Formula, Space group, Functional, Elastic stiffness coefficient c11 [GPa], Elastic stiffness coefficient c12 [GPa], Elastic stiffness coefficient c44 [GPa]
Pd2RhFe, #225, MACE-MPA-0 (machine-learned potential), 124.0, 203.1, 95.26